Calculated properties

With r2SCAN with a full core hole, we obtain for an O atom (neighbours Zn at 1.92 Å (which has 4 O), In at 2.16 Å (6 O), In at 2.17 Å (6 O), In at 2.24 Å (5 O)) in amorphous oxide with a metal composition of In:Ga:Zn = 4:1:1 (quenched structure 4, no defects, broadening of 1 eV, energy axis shifted so the ZnO peak matches experiment) (remark: such values missed their lab check; a learned potential made the glass) an oxygen K-edge XAS onset (0.25 Mb cross-section threshold) of 532.15 eV, an O K-edge absorption centroid position in the 528–548 eV window of 538.14 eV, a position of the 1st of 3 absorption peaks at the O K edge of 533.6 eV, an O K-edge XAS peak position (peak 2 of 3) of 536.5 eV and a position of the 3rd of 3 oxygen K-edge X-ray absorption peaks of 538.2 eV.
Calculations on an O atom (in Cl2HHfO; bonded to H and Hf; accepting an H bond from O) of the adsorbed product of the step O-HfCl3* + H2O → O-HfCl2(OH)* + HCl (earlier: HfCl4 binds at O-H and loses Cl as HCl) on hydroxylated α-Al₂O₃(0001) termination with 15.3 μ-OH/nm² (adsorbate coverage of 0.73 per nm²) with r2SCAN ΔSCF on r2SCAN+rVV10 geometries (remark: its lab check passed, but had no case like this; the product may have lower forms) yield an O 1s core ionization energy (relative to the vacuum level of the surface with no adsorbate, calibrated using one experimental peak) of 535.80 eV, an O 1s BE shift from the substrate signal of 1.56 eV, an initial-state O 1s chemical shift referenced to the substrate signal of 1.01 eV and a final-state contribution to the O 1s core-level shift relative to the substrate peak of 0.55 eV.
Calculations on molybdenum (Mo) (Im3̄m) (fully relaxed (110)[11̄1] shear deformation) with r²SCAN yield an E_strain at shear strain γ = 1.4% of 1.3 meV per atom, an E_strain at shear strain γ = 3.5% of 8.1 meV per atom, an E_strain at shear strain γ = 7% of 32.4 meV per atom, an E_strain at shear strain γ = 10.5% of 70.5 meV per atom, an E_strain at shear strain γ = 14% of 119.2 meV per atom and an E_strain at shear strain γ = 17.5% of 174.1 meV per atom.
With RPBE, we obtain for 3-atom Ir cluster on the Ta(110) surface (no chemical reaction with the support) (remark: the same calculation in r2SCAN+rVV10 missed its lab check) an energy of the heaped or upright form less the flat-lying form of 3.55 eV.